When the fcc Cu(111) / 3 atomic planes of N-terminated rock-salt TiN(111) / fcc Cu(111) junction (listed from the bottom up, matched at 13:9:13 surface cells, strained by up to 1%, each crystal's close-packed rows turned from the last one's by 14° then 14°, the two leads aligned) is calculated with RPBE (remark: the same calculation in r2SCAN missed its lab check; an idealized interface), the interface work of adhesion, TiN/top Cu is 2.35 J/m2.
We ran r²SCAN+rVV10 on the coincidence interface of Ru(0001) with Si-terminated 3C-SiC(111) (commensurate 4:3 interface supercell, rotated 30°, SiC strained 1.4%/1.4%) (remark: the same calculation in r2SCAN missed its lab check; an idealized interface) and found that its thermodynamic work of adhesion is 4.69 J/m2.
When Cu(111) under a methylated silica monolayer that faces it with 4 hydroxyl groups per Si8O12 cell (a proxy for a low-k dielectric) is calculated with rev-vdW-DF2 (remark: not checked against measurements; an idealized interface), the thermodynamic work of adhesion is 0.213 J/m2.
When the C2/m CuAl(010) / 4 atomic planes of hcp Ru(0001) / C2/m CuAl(010) junction (listed from the bottom up, matched at 1:11:1 surface cells, strained by up to 3.5%, each crystal's close-packed rows turned from the last one's by 5° then 5°) is calculated with GGA-PBEsol (remark: the same calculation in r2SCAN missed its lab check; an idealized interface), the W_adh between Ru and the upper CuAl slab is 4.21 J/m2.
We ran RPBE on the fcc/C40 interface with Ir(111) ∥ VSi2(0001) (ordered bottom → top, 3:1 lateral supercell, strained ≤2%, close-packed directions in parallel) (remark: the same calculation in r2SCAN missed its lab check; an idealized interface) and found that its Wad of the Ir/VSi2 interface with Ir below is 4.28 J/m2.
We ran RPBE on Ru(hcp)(0001) / TaN(NaCl-type)(111), 3 atomic planes, Ta-terminated / Ru(hcp)(0001) (bottom/middle/top, surface cell ratio 4:3:4, ε_max = 0.3%, in-plane rotation of close-packed rows between adjacent crystals 30° (lower interface), 30° (upper interface)) (remark: the same calculation in r2SCAN missed its lab check; an idealized interface) and found that its interface work of adhesion, TaN/top Ru is 5.17 J/m2.
We ran RPBE on the Si-terminated fluorite CoSi2(111) / 7 atomic planes of Ta-terminated rock-salt TaN(111) / Si-terminated fluorite CoSi2(111) junction (stack listed bottom to top, 9:13:9 surface unit cells, maximum strain 0.4%, twist between close-packed rows of successive crystals 14° then 14°, leads aligned) (remark: the same calculation in r2SCAN missed its lab check; an idealized interface; a lower structure may exist) and found that its work of adhesion between TaN and upper CoSi2 is 2.81 J/m2.
When the L12 Al3Sc(111) / C54 TiSi2(001) junction (listed from the bottom up, matched at 3:4 surface cells, strained by up to 2.7%, close-packed rows parallel, with a the shortest axis and c the longest) is calculated with GGA-PBEsol (remark: the same calculation in r2SCAN missed its lab check; an idealized interface), the work of adhesion between Al3Sc (bottom) and TiSi2 (top) is 2.76 J/m2.